Simulation summary

NaCNS (Pnma), Cl atom occupying a S lattice site (Cl$_\text{S}$), site fraction 1/8; r2SCAN; substitution energy: 1.2 eV
CsMgI$_3$ (cesium magnesium iodide) (P6$_3$/mmc), (10$\bar{1}$0) slab, slab thickness = 14.1 Å; sX-LDA (remark: doubtful: it includes the strain energy of another functional's geometry); surface energy σ: 0.1 J m-2
Ta$_8$W (I4/mmm); HSE06; mean density of states in a window of roughly ±0.2 eV centred on E$_F$: 0.936 states/eV per atom
V$_3$Mo$_4$ (R$\bar{3}$), Fe atom occupying a Mo lattice site (Fe$_\text{Mo}$) (next to 2 Mo and 6 V), site fraction 1/16; PBEsol (remark: doubtful); substitution energy: 0.1 eV
(100)-oriented Mg$_2$LaZn$_4$ surface (I4/mmm), slab thickness = 3.5 Å; r2SCAN; mean density of states in a window of roughly ±0.2 eV centred on E$_F$: 0.866 states/eV per atom
Si$_3$CGe$_2$ (Cm), neutral C vacancy (V$_\text{C}$), supercell size: 36 atoms; HSE06; mean density of states in a window of roughly ±0.4 eV centred on E$_F$: 0.108 states/eV per atom
BeO (beryllium oxide) (P6$_3$/m), neutral H interstitial (H$_\text{i}$), Be-rich case, periodic cell with 36 atoms; mBEEF; ΔE$_f$: 2.7 eV
TiV$_2$Ge$_2$ (P4/mbm); PET-OMat-S (machine-learned potential); volume: 15 Å3/atom
UBC (uranium borocarbide) (Cmcm), (100) slab, slab thickness = 9.0 Å; MACE-MPA-0 (machine-learned potential); surface energy σ: 2.5 J m-2
Ba$_2$OsHO$_6$ (Cm), neutral O vacancy (V$_\text{O}$) (site 1 of 5), supercell size: 30 atoms, reference: pure elements; MACE-MPA-0 (machine-learned potential) (remark: not the ground state); ΔE$_f$: 3.4 eV
(11$\bar{2}$0)-oriented ZrPd$_2$O$_6$ surface (P$\bar{3}$1m), slab thickness = 5.1 Å; r2SCAN+D3(BJ); computed bandgap: 0.7 eV
(100)-oriented Au$_3$SnSb$_2$ surface (I4/mmm), slab thickness = 8.0 Å; r2SCAN+SOC; E$_{vac}$ − E$_F$: 4.6 eV